Q: What does RPBE give for Bi at the Σ5 (001) twist GB in bcc Mo (1 solute atom per 0.99 nm²) (remark: only its sign in r2SCAN was checked against measurements)?
A: The Rice-Wang ΔW_sep per solute, no solute migration to a better surface site after cleavage (< 0 embrittling) is -2.31 eV.